{"formula": "orthorhombic Au2 Ni3 Pd1 Zn2", "sg": "Fmmm, orthorhombic", "xc": "DFT-PBEsol", "remark": "doubtful: the cell and its end members may not have kept one structure", "mixing enthalpy with respect to P4/mmm Ni₂AuZn and P4/mmm Pd₂AuZn [meV/atom]": 19.52}